r2SCAN gives ScRu4Ga4 (space group I4/mmm, no. 139) a G of 37 GPa and a modulus of elasticity of 103 GPa. r2SCAN gives CsCuTeSe3 (space group P213, no. 198) a G of 4 GPa and a modulus of elasticity of 11 GPa.